Simulation summary

formula	system	theory	remark	result
unsupported (-111) nanosheet comprising 5 cationic layers of m-Hf0.5Zr0.5O2 (P21/c)	Hf and Zr in alternate planes, with 1 H2O taken up on each face per 44 Å² cell	r2SCAN+rVV10	not checked against measurements; sensitive to the arrangement of H	abs(E_vac(top face) − E_vac(bottom face)) 0.57 eV; ionisation energy minus that of the adsorbate-free film (taken from the bulk valence band edge, mean of both sides) -0.48 eV
nonpolar o-phase (Pbcn) ZrO2 (101) film with 8 layers of metal ions and vacuum on both sides	indexed on a 5.0 × 5.6 × 5.2 Å cell, with 3 H2O taken up on each face per 41 Å² cell	PBEsol on r2SCAN+rVV10 geometries	not checked against measurements; the Pbcn crystal isn't quite a minimum; sensitive to the arrangement of H	abs(E_vac(top face) − E_vac(bottom face)) 0.00 eV